Relaxed structures from a DFT study of the aqueous cleavage of the Si-O bond of Si(CH3)3-OH (a cluster model of a low-k organosilicate) by water; 3 further explicit waters

They can include metastable forms and fragments. Learned potentials proposed many of the starting structures.

The reactants' complex (3 C, 18 H, 5 O and 1 Si atoms, singlet), relaxed in B3LYP-D4 in a continuum of water:
27
pbc="F F F"
C 1.723 1.958 -1.544
Si 0.292 1.392 -0.493
C -1.008 2.72 -0.318
C 0.878 0.835 1.192
O -0.371 0.08 -1.311
O 1.23 -2.114 -1.403
O -1.503 -2.17 1.989
O 1.022 -2.863 1.217
O -2.602 -0.93 -0.169
H 2.24 2.807 -1.067
H 1.381 2.282 -2.54
H 2.457 1.147 -1.68
H -1.873 2.35 0.258
H -0.599 3.596 0.213
H -1.371 3.056 -1.303
H 0.044 0.421 1.783
H 1.654 0.058 1.106
H 1.304 1.683 1.754
H 0.631 -1.324 -1.445
H -1.211 -0.283 -0.924
H 0.849 -2.757 -2.02
H -1.95 -2.996 2.226
H -0.585 -2.439 1.725
H 1.659 -2.3 1.684
H 1.117 -2.614 0.262
H -2.25 -1.383 0.641
H -3.159 -0.211 0.165

The products' complex (3 C, 18 H, 5 O and 1 Si atoms, singlet), relaxed in B3LYP-D4 in a continuum of water:
27
pbc="F F F"
C 0.581 -2.024 -2.141
Si 0.001 -0.391 -1.459
C 1.423 0.58 -0.733
C -0.88 0.626 -2.754
O 1.407 -0.044 2.96
O -2.189 1.351 1.004
O -1.087 -0.78 -0.237
O -0.02 -2.108 1.879
O -0.063 2.203 2.471
H 1.317 -1.867 -2.947
H 1.062 -2.632 -1.356
H -0.26 -2.604 -2.556
H 2.144 0.859 -1.52
H 1.959 -0.01 0.027
H 1.065 1.507 -0.256
H -1.727 0.071 -3.19
H -0.19 0.895 -3.572
H -1.271 1.562 -2.321
H 2.226 -0.01 2.442
H -1.438 1.713 1.543
H -2.398 2.047 0.361
H 0.904 -0.812 2.587
H -1.529 -0.006 0.204
H -0.743 -2.411 2.45
H -0.463 -1.672 1.106
H 0.482 1.398 2.67
H -0.311 2.56 3.337
